Computed values

We ran DFT-PBEsol on trigonal Zr4B2C2O in No. 164 and found that its computed band gap is 0.00 eV.

We ran r²SCAN+rVV10 on tetragonal Ga2Te5 in No. 87 and found that its magnetic moment is 0.00 μB/atom.

When hexagonal Rb3MgTiBr9 in No. 182 is calculated with DFT-r2SCAN, the formation energy is -1.75 eV/atom.

We ran DFT-r2SCAN on TmCuTe2 in P2/m and found that its formation energy is -1.03 eV/atom.

When trigonal RbK2CoV2O8 in No. 164 (NM calculation) is calculated with r²SCAN+rVV10, the volume is 13.9 Å³/atom.

When tetragonal PrRu4B4 in No. 86 is calculated with DFT-r2SCAN (remark: 4f moments left out), the magnetic moment is 0.00 μB/atom.

When hexagonal Zr2TiO3 in No. 174 is calculated with r²SCAN+U, the formation energy is -2.83 eV/atom.

When tetragonal SrSe3 in No. 81 is calculated with r²SCAN+rVV10, the formation energy is -1.14 eV/atom.

We ran Boltzmann equation in PET-OMat, on a structure that the potential relaxed and DFT didn't on Tl2VO3 in Pm (temperature: 300) (remark: without scattering by spins) and found that its mean lattice thermal conductivity at 300 K by the Boltzmann equation in a learned potential is 0.86 W/(m K), its lattice thermal conductivity in its best direction at 300 K by the Boltzmann equation in a learned potential is 1.17 W/(m K), its lattice thermal conductivity in its worst direction at 300 K by the Boltzmann equation in a learned potential is 0.63 W/(m K), its ratio of the best direction's lattice thermal conductivity to the worst's at 300 K by the Boltzmann equation in a learned potential is 1.87, its mean lattice thermal conductivity with one isotope of each element at 300 K by the Boltzmann equation in a learned potential is 0.86 W/(m K) and its lattice thermal conductivity along a at 300 K by the Boltzmann equation in a learned potential is 0.71 W/(m K).

When chalcopyrite CuBSe2 is calculated with full matrix elements in PBEsol, on HSE06's bands, the hole mobility from full matrix elements is 760 cm²/(V s).

We ran PBE0 on cubic ZnHfF6 in No. 225 and found that its volume is 16.4 Å³/atom.

We ran PBE0 on trigonal AcZrNbO6 in No. 149 and found that its static dielectric constant is 23.8.

When the (001) face of tetragonal CuZn2AlSe4 in No. 121 is calculated with DFT-r2SCAN, the surface energy is 0.57 J/m2.

When rhombohedral K2Mo3ReO12 in No. 166 (spin-orbit: if heavy) is calculated with the Boltzmann equation for a metal (r²SCAN, scaled by Ziman's formula, with PBEsol's spin-orbit correction), the phonon-limited resistivity at 77 K by Ziman's formula in r2SCAN, with any correction for spin-orbit coupling is 1.24 μΩ cm.

We ran phonons alone in PBEsol, with the spins held in order, at 300 K on HfMnFe2Co4 in I4/mmm and found that its phonon-limited resistivity at 300 K is 28.66 μΩ cm and its phonon-limited mean free path of electrons at 300 K is 11.2 nm.

When triclinic Rb3BaYZrSb4 in No. 1 is calculated with DFT-HSE06, the computed least direct gap is 1.16 eV and the computed band gap with spin-orbit coupling is 1.13 eV.